Task: estimate the DFT (r2SCAN) result for a (001)-oriented slab of Co2Ni (approximately 10 Å thick, {100} in cubic notation, with iron replacing the outermost cobalt).
Answer: work function Φ 4.59 eV

Q: What does DFT (PBEsol) give for a (0001)-oriented Fe2Co3 surface (space group R-3m) (10.1 Å slab) (remark: not the ground state)?
A: The work function Φ is 5.25 eV.

Task: estimate the r2SCAN+D3(BJ) result for a (101)-oriented V8W surface (space group I4/mmm) (8.5 Å slab).
Answer: work function Φ 3.92 eV

Task: estimate the hybrid DFT (HSE06) result for a (110)-oriented slab of OsAl (approximately 11 Å thick, with Fe on the outermost Os sites) (remark: doubtful: the cells may be in different spin or electronic states, so their differences needn't come from the stated change).
Answer: work function Φ 4.89 eV